| Compound | Space group | System | Theory | Remark | Result | observed |
|---|---|---|---|---|---|---|
| Nb2VTaO10 | Pm | - | GGA-PBEsol | - | average distance from Ta to its 5 nearest neighbors 1.925 Å; average distance from V to its 5 nearest neighbors 1.817 Å | - |
| MoCoSi | F-43m | Al substituting for Si, 25% Al | GGA-PBE | doubtful: the average over energy may be far from the value at the Fermi level itself, and can even change the other way | near-Fermi-level density of states (DOS, window half-width ≈ 0.4 eV) 0.921 states/eV per atom; spin polarisation in the vicinity of the Fermi level 16.96 % | - |
| wurtzite GaN | - | (10-10) face, 5.6 Å thick layer | PBE0@PBE | - | E_vac − E_VBM 6.95 eV | GaN (P63mc): ionisation energy = 7.5 eV (p-type; sum of electron affinity and band gap) |
| CuPt-ordered InP0.5As0.5 | - | - | GGA-PBEsol | - | atomic volume 26.8 A^3/atom | - |
| In3P2Sb | P3m1 | Te replacing Sb, +2% (0001) biaxial strain ({111} of the parent cubic lattice), 1 out of 4 replaced | GGA-PBEsol | doubtful | substitution energy E_sub -0.22 eV | - |
| In3P2As | P-3m1 | C replacing P, on 1 of 8 sublattice sites | GGA-PBEsol | - | substitution energy E_sub 3.45 eV | - |
| PbB2GeO6 | R-3 | Bi substituting for Pb, 1 in 4 | MACE-MPA-0 (machine-learned potential) | - | substitution energy E_sub 1.02 eV | - |
| Mo5W | C2/m | (100) face, 11.5 Å thick layer | GGA-PBEsol | - | computed band gap E_g 0.00 eV | - |